DFT results

## centrosymmetric orthorhombic (Pbcn) Hf0.5Zr0.5O2 with Mg dopants on 3.12% and Ta dopants on 6.25% of the metal sites, σ = 0, single SQS configuration, Zr15Hf14Ta2MgO64
r²SCAN+rVV10 results
V per cation: 36.33 Å^3

## single arsenic vacancy near the interface of fully strained In0.5Ga0.5As on (001)-oriented InP, In0.5Ga0.5As side of interface 1, d = 0.8 Å, NN = 1 Ga + 3 In
HSE results
remark: one site in one model; one charge is only metastable; this method missed its lab check
+1/0 trap level above the In0.5Ga0.5As valence band edge: 0.69 eV
(+1/0) charge transition level below the CBM of In0.5Ga0.5As: -0.17 eV
+1/0 trap level above the InP valence band edge: 1.15 eV
(+1/0) charge transition level below the CBM of InP: 0.17 eV
+1/-1 trap level above the In0.5Ga0.5As valence band edge: 0.63 eV
(+1/-1) charge transition level below the CBM of In0.5Ga0.5As: -0.11 eV

## 4H-silicon carbide, N-P pair (N_i–P_Si), lowest-energy configuration for each charge state
DD-r²SCAN results
remark: the pair may not be bound; not checked against measurements
transition level ε(+2/+1) measured from the VBM: 0.16 eV
d(E_T − E_V)/dp, +2/+1 level: 3 meV/GPa
d(E_C − E_T)/dp, +2/+1 level: 0 meV/GPa

## InGaZnO4 with an amorphous structure, Ga atom (with a share of the trapped electrons; neighbours O at 1.86, 1.91 and 1.95 Å; nearest metal Ga at 2.54 Å; 1.65 Å from the defect) at an O vacancy holding one H (charge -1; as H on metal; the missing O was bonded to 1 In and 2 Ga; nearest metals Ga at 1.7 Å, Ga at 1.8 Å, In at 2.4 Å, Zn at 2.8 Å and Zn at 3.2 Å)
r²SCAN ΔSCF results
remark: not checked against measurements; a learned potential made the glass; metals trap two of the electrons, and in HSE06 such forms are almost never as stable as charge +1; without the cell's charged background, about 0.2 eV higher per unit of positive charge
Ga 2p XPS binding energy shift vs. the mean over Ga atoms in the defect-free film: -0.70 eV

## otherwise H-covered diamond(111), reaction B(CH3)3(g) → B(CH3)2* + CH3* (dissociative adsorption) at two neighbouring top atoms (bare C and bare C), 0.88 nm² cell
transition-state theory on HSE06-D3(BJ)//r²SCAN+rVV10 results
remark: r2SCAN+rVV10 missed its lab check on barriers; a spin crossing wasn't calculated
log10 k (s⁻¹) for barrier crossing from the adsorbed state, 700 °C: 11.6
log10 k (s⁻¹) for barrier crossing from the adsorbed state, 900 °C: 11.9
log10 k (s⁻¹) for barrier crossing from the adsorbed state, 1100 °C: 12.2

## cobalt (space group No. 194), randomly distributed N interstitials, 12.0 per 100 host sites, ferromagnetic initial configuration
GGA-PBEsol results
volumetric mass density: 9.07 g/cc
volume dilatation referred to a perfect lattice of as many sites (uncertain by no less than 0.5 percentage points): 7.3 %

## amorphous SrTiO3 with one added Ru atom, q = 0, ensemble mean over amorphous models, lowest-energy site in each
r²SCAN results
remark: this method missed its lab check; a learned potential made the glass
nearest-neighbor distance of Ru: 2.01 angstrom

## bare Ir(111) surface, N atom (in C8H20N2Si; bonded to H, C and Si) of reacted SiH2(NHtBu)2 (split into C8H20N2Si (on Ir) and 2 × H (on Ir)), areal coverage of 0.63 per square nanometer
r²SCAN ΔSCF on r²SCAN+rVV10 geometries results
remark: its lab check passed, but had no case like this; other products may be lower
BE(N 1s) relative to the Fermi edge with single-line experimental calibration: 397.69 eV

## indium gallium oxide (amorphous, 3 In per 1 Ga), O atom (bonded to 4 In; 2.34 Å from the defect) at interstitial H (charge -1; as H on metal; nearest metals In at 1.8 Å, In at 1.9 Å, In at 2.9 Å, In at 3.2 Å and In at 3.3 Å)
r²SCAN results
remark: not checked against measurements; a learned potential made the glass; usually not the lowest form at this charge; without the cell's charged background, about 0.2 eV higher per unit of positive charge; with the core hole its sign may differ
O 1s binding energy shift in the initial-state approximation, relative to the O mean in the pristine film: -0.50 eV
ΔE_B(O 1s, initial state) with respect to the same site in the defect-free cell: -0.16 eV

## zinc-blende boron phosphide, Mn-for-B substitution (Mn_B)
DD-RSH-CAM results
remark: this method missed its lab check
most positive stable charge: 1 e
lowest value of q among the stable charge states: -1 e

## hydroxylated monoclinic ZrO2(-111) surface (4.5 bridging OH/nm²), surface Zr atom (bonded to 8 O; 1.9 Å below the adsorbate-free surface's top heavy atom) beside intact adsorbed SiMe3(OEt), areal coverage of 0.75 per square nanometer
r²SCAN ΔSCF on r²SCAN+rVV10 geometries results
remark: its lab check passed, but had no case like this; its calibration, in a metal, may not carry over; a bond of the surface opens; less sure for a transition metal in a compound
Zr 3d5/2 binding energy (referenced to the vacuum level of the adsorbate-free surface, calibrated to one measured line): 186.26 eV

## tungsten (space group No. 223), P interstitial defect (P_i), P_P2 = 1 bar, solid solution only, compounds not considered
r²SCAN results
remark: not checked against measurements
log₁₀ solubility of P (P/host atomic ratio) at 100 °C: -46.4
log₁₀ solubility of P (P/host atomic ratio) at 400 °C: -28.0
log₁₀ solubility of P (P/host atomic ratio) at 800 °C: -19.4

## amorphous SiO2 with 4.1 F per nm², etch step (*O)SiF3 + CHF3(g) → *OCHF2 + SiF4(g) (CHF3 breaking the last Si-O back bond; once the site has reacted with 2 HF), at the Si that starts bonded to F at 1.56, F at 1.57, F at 1.57 and O at 1.60 Å, whose 1.60 Å bond breaks, 1.45 nm² cell
HSE06-D3(BJ)//r²SCAN+rVV10 results
remark: r2SCAN+rVV10 missed its lab check on barriers; a lower path may exist; one patch of a glass that a learned potential made; one site of one small amorphous model; the surface is metastable, as it has a lower form
forward barrier from the adsorbed state: 3.33 eV
transition state energy E_TS referenced to the free reactants: 3.08 eV
E_a,rev (from adsorbed products): 3.20 eV
effective activation energy E_a,eff (largest rise from any state to any subsequent state, desorption included): 3.33 eV

## a free-standing (101) film of 6 cation layers cut from tetragonal (P42/nmc) HfO2, indexed on a 3.6 × 3.6 × 5.2 Å cell, with 2 H2O taken up on each face, doped with 2 Gd for Hf and 1 O vacancy per 45 Å² cell, dopants in the second cation layer at the face with the lower vacuum level before doping
r²SCAN+rVV10 results
remark: not checked against measurements; sensitive to the arrangement of H
average change in bond vectors upon doping, cation layer 1 counted from the side whose vacuum level is higher before doping: 0.02 angstrom
average change in bond vectors upon doping, cation layer 2 counted from the side whose vacuum level is higher before doping: 0.04 angstrom
average change in bond vectors upon doping, cation layer 3 counted from the side whose vacuum level is higher before doping: 0.05 angstrom
average change in bond vectors upon doping, cation layer 4 counted from the side whose vacuum level is higher before doping: 0.14 angstrom
average change in bond vectors upon doping, cation layer 5 counted from the side whose vacuum level is higher before doping: 0.48 angstrom
average change in bond vectors upon doping, cation layer 6 counted from the side whose vacuum level is higher before doping: 0.52 angstrom

## initially bare TiN(100), then modified (N replaced by 2 O: 11.2 per nm²), recoil ejection of O from the surface, kick along the outward normal to the O atom, which has 2 O-Ti bonds to the surface and lies 0.08 Å below the highest atom, 0.71 nm² cell at 0 K, one trajectory after a recoil of 11.31 eV
r²SCAN molecular dynamics results
maximum restoring force F_max on O: 5.66 eV/Å
vertical distance risen by O at the point of strongest force: 1.07 angstrom
polar emission angle as the O comes clear of the surface: 40 deg
lateral kinetic energy of the O atom as it clears the surface: 0.46 eV
kinetic energy of the substrate when O clears the surface: 0.53 eV
displacement of the most displaced slab atom as the oxygen atom clears the surface: 0.52 angstrom

## Ru(0001) slab with H adatoms in threefold fcc sites at full monolayer coverage, N atom (in a molecule with no bond to the surface; bonded to 2 C and Hf; one of 3 alike) of intact adsorbed HfCp(NMe2)3, areal coverage of 0.99 per square nanometer
r²SCAN+rVV10 results
remark: at best metastable, as a reacted form is lower
N-C bond distance: 1.45 angstrom
N-Hf bond distance: 2.07 angstrom
height z (z = 0 at the top heavy atom of the adsorbate-free surface): 3.9 angstrom